DFT results

- cadmium difluoride, sheet, strained +3% along both in-plane axes: DFT-LDA strain energy Es 10.39 meV atom⁻¹, average in-plane stress (tensile positive) 1.842 N/m
- SnSiO4 [P2], +2.4% biaxial strain in the (010) plane: DFT (PBEsol) lattice constant a 5.877 Å, cell length b 5.144 Å, c 8.603 Å, volumetric mass density 4.079 g/cc, average nearest-neighbour interatomic distance 1.721 Å, minimum first-shell distance around Si 1.625 Å
- beta-niobium subnitride, (0001) in-plane biaxial strain of +1.2%: PET-OMAD-S (machine-learned potential) strain energy Es 3.648 meV atom⁻¹, mean in-plane stress (negative in compression) 3.635 GPa
- Al3AgNi3Fe [P4mm, tetragonal]: DFT-LDA volume per atom 12 A^3/atom
- CdY2S4 thiospinel, (001) in-plane biaxial strain of -0.5%: DFT (PBEsol) softest optical mode frequency at q = 0 (negative if unstable) 51.75 cm^-1
- ordered Ta0.5Nb0.5MoNi6 [Pmm2, orthorhombic], -2.25% equibiaxial strain in (001), other strain components zero: MACE-MPA-0 (machine-learned potential) strain energy Es 20.76 meV atom⁻¹, mean in-plane stress (negative in compression) -12.92 GPa
- 2H-metallic silver, (0001) in-plane biaxial strain of -3%: r2SCAN meta-GGA near-Fermi-level density of states (DOS, window half-width ≈ 0.2 eV) 0.267 states/eV per atom, mean carrier speed at the Fermi energy 14.38 10⁵ m/s, mean in-plane stress (negative in compression) -5.772 GPa
- thortveitite-type Cd2As2O7 [C2/m]: DFT (PBEsol) minimum first-shell distance around Cd 2.235 Å, longest Cd–X distance (X = first-shell neighbor) 2.344 Å